DFT results

Crystal	Space group	Case	Functional	Remark	E$_{form}$ [eV]
C$_{4}$Hf$_{3}$Zr	Pmmm	neutral Hf antisite on the Zr site (Hf$_\text{Zr}$), 32-atom cell, from the pure elements	GGA-PBE	-	-0.1
Al$_{3}$As$_{2}$P	I$\bar{4}$m2	neutral P vacancy (V$_\text{P}$), 30-atom cell, from the pure elements	r²SCAN	-	4.9
GeSSeSn	R3m	neutral Sn vacancy (V$_\text{Sn}$), 28-atom cell, from the pure elements	optB86b-vdW	doubtful: it includes the strain energy of another functional's geometry	1.3
Janus PtSSe	-	neutral S interstitial (S$_\text{i}$), 27-atom cell, from the pure elements	PBE+D3(BJ)	-	2.6
Mo2SSe3	P3m1	neutral S-on-Se antisite (site 1 of 3), 24-atom cell, from the pure elements	LDA	doubtful: it includes the strain energy of another functional's geometry	-0.7
C$_{6}$Si$_{5}$Sn	P3m1	neutral C vacancy (V$_\text{C}$) (site 4 of 6), 48-atom cell, from the pure elements	LDA	doubtful: it includes the strain energy of another functional's geometry	3.8
FeLi$_{3}$N$_{2}$	C2/c	neutral Li antisite on the Fe site (Li$_\text{Fe}$), 24-atom cell, from the pure elements	GGA-PBEsol	-	0.4
SrZn$_{13}$	Fm$\bar{3}$c	neutral Zn vacancy (V$_\text{Zn}$) (12-fold site), 28-atom cell, Sr-rich	GGA-PBEsol	-	-0.1
CuAu-ordered AlInAs2	P-4m2	neutral Al interstitial, under +2.4% of biaxial strain in the (001) plane (on the ordered crystal's own axes), 32-atom cell, from the pure elements	GGA-PBEsol	-	2.7
NaAuF4	I4/mcm	neutral F interstitial, 24-atom cell, from the pure elements	GGA-PBEsol	-	0.6
C$_{2}$Hf$_{2}$NNb$_{2}$P	I4/mmm	neutral N antisite on the P site (N$_\text{P}$), 32-atom cell, from the pure elements	GGA-PBEsol	-	-2.5
B$_{4}$MgSc	Pmmm	neutral Mg vacancy (V$_\text{Mg}$), 24-atom cell, from the pure elements	GGA-PBEsol	-	2.9
GeSi$_{5}$	P3m1	neutral Li interstitial defect (Li$_\text{i}$), 24-atom cell, Ge-rich	SCAN	doubtful: it includes the strain energy of another functional's geometry	0.4
GeN$_{8}$Si$_{5}$	I$\bar{4}$	neutral N vacancy (V$_\text{N}$) (next to 3 Si), 28-atom cell, from the pure elements	PBE+D3	doubtful: it includes the strain energy of another functional's geometry	5.3
S$_{3}$SbTl$_{3}$	R3m	neutral S antisite on the Sb site (S$_\text{Sb}$), 28-atom cell, from the pure elements	r²SCAN	doubtful: it includes the strain energy of another functional's geometry	2.1
Mg$_{4}$O$_{8}$SiSn	F$\bar{4}$3m	neutral Si antisite on the Mg site (Si$_\text{Mg}$), 28-atom cell, from the pure elements	GGA-PBE	doubtful: the cell isn't fully relaxed	3.9
AsGa	P$\bar{3}$m1	neutral As antisite on the Ga site (As$_\text{Ga}$), 36-atom cell, As-rich	MACE-MPA-0 (machine-learned potential)	-	0.3
MoS$_{5}$SeW$_{2}$	-	neutral S antisite on the W site (S$_\text{W}$) (next to 5 S and 1 Se) in a sheet, 27-atom cell, from the pure elements	PET-MAD-S 1.6 (machine-learned potential)	-	5.5
I$_{2}$Li$_{4}$PbSe$_{2}$	P4/mmm	neutral Pb antisite on the I site (Pb$_\text{I}$) (4-fold site), 36-atom cell, from the pure elements	GGA-PBE	-	2.5
Mg3As2	P42/nmc	neutral As vacancy (site 1 of 3), 40-atom cell, Mg-rich	GGA-PBEsol	-	2.0
ScGaAl2N4	Cm	neutral Sc interstitial, 32-atom cell, from the pure elements	PET-OMAD-S (machine-learned potential)	-	3.1
BiLi$_{2}$NbO$_{6}$	R3	neutral Bi antisite on the Nb site (Bi$_\text{Nb}$), 40-atom cell, from the pure elements	GGA-PBE	-	6.6
SSeW	Cm	neutral S antisite on the Se site (S$_\text{Se}$) (site 1 of 4), 24-atom cell, from the pure elements	PBE+D3(BJ)	-	-0.6
MoN$_{3}$W$_{2}$	P$\bar{6}$m2	neutral W vacancy (V$_\text{W}$), under +2% of biaxial strain in the (0001) plane, 24-atom cell, from the pure elements	LDA	doubtful: it includes the strain energy of another functional's geometry	-0.7